Simulation summary

With RPBE, we obtain for a regular Si-O bond near the interface of orthorhombic Hf0.5Zr0.5O2(100) on amorphous SiO2 (0.6 Å into the amorphous SiO2 from interface 1, total charge 0, reaction: among the atoms of Si-O + NH3, a step that breaks Hf-O, Hf-O and N-H and forms Hf-O and O-H) (remark: one path at one site in one model; a more direct path may be much lower; not checked against measurements) an apparent activation energy relative to the separated neutral site and gas-phase NH3 of 1.87 eV.